| Formula | Symmetry | Method | Remark | E_form [eV atom⁻¹] |
|---|---|---|---|---|
| In2RbSe2Tl | P-1 | PET-MAD-S 1.6 (machine-learned potential) | - | -0.7 |
| Au2GeS4Si | Fmm2 | SCAN | - | -0.2 |
| AlNbRu3Ti | Amm2 | PBEsol | - | -0.6 |
| MgPt2Si | I4/mmm | r2SCAN | - | -0.6 |
| AlCdRh2 | Fm-3m | PBEsol | - | -0.5 |
| AuI7PbSn | P1 | LAK | doubtful: it includes the strain energy of another functional's geometry | -0.6 |
| Cr2N6Ti3V | C2/m | r2SCAN | - | -1.4 |
| O2SeSrZr | P4mm | rSCAN | - | -3.1 |